First-principles data

Task: estimate the r²SCAN result for YPdGa2 (space group Cmcm).
Answer: unit-cell edge length a 4.410 Å, b-axis lattice constant 10.11 Å, lattice constant c 6.576 Å, ρ_calc 7.585 g/cm3, mean nearest-neighbour (NN) spacing 2.678 Å and minimum interatomic distance 2.566 Å

Task: estimate the r²SCAN result for a Pb_{Cu} center in AgCuInGaSe4 (space group I-4) (substituted fraction x = 1/4).
Answer: unit-cell edge length a 6.009 Å, lattice constant c 11.53 Å, mean distance between the dopant and its 4 nearest neighbours 2.907 Å and volumetric strain based on volume per atom 5.235 %

Task: estimate the r²SCAN result for a Ge_{As} center in CuGa2AsSe2 (space group I-4m2) (substituted fraction x = 1/9).
Answer: unit-cell edge length a 3.966 Å, lattice constant c 16.93 Å, mean distance between the dopant and its 4 nearest neighbours 2.382 Å and volumetric strain based on volume per atom 0.138 %

Task: estimate the r²SCAN result for Na2AcYS4 (space group P2/m).
Answer: unit-cell edge length a 7.077 Å, b-axis lattice constant 4.166 Å and lattice constant c 7.247 Å

Task: estimate the GGA-PBEsol result for a Hf_{Zr} center in ordered Zr3In0.5Al0.5 (space group Pm-3) (substituted fraction x = 1/24).
Answer: unit-cell edge length a 5.525 Å, mean distance between the dopant and its 14 nearest neighbours 3.205 Å and volumetric strain based on volume per atom -0.108 %

Q: What does r²SCAN give for Sn substituting for Sb in GaAl3Sb4 (space group I-42m) (1 in 20)?
A: The unit-cell edge length a is 6.169 Å, the lattice constant c is 12.33 Å, the mean distance between the dopant and its 4 nearest neighbours is 2.638 Å and the volumetric strain based on volume per atom is 0.084 %.

Q: What does r²SCAN give for a Ge_{Si} center in anticotunnite Mg2Si (substituted fraction x = 1/16)?
A: The unit-cell edge length a is 7.000 Å, the b-axis lattice constant is 4.197 Å, the lattice constant c is 7.994 Å, the mean distance between the dopant and its 9 nearest neighbours is 2.847 Å and the volumetric strain based on volume per atom is 0.126 %.

Q: What does r²SCAN give for Fe substituting for Cu in CuSbTe (space group Pnma) (1 in 8)?
A: The unit-cell edge length a is 12.96 Å, the b-axis lattice constant is 4.333 Å, the lattice constant c is 6.105 Å, the mean distance between the dopant and its 4 nearest neighbours is 2.579 Å and the volumetric strain based on volume per atom is 0.521 %.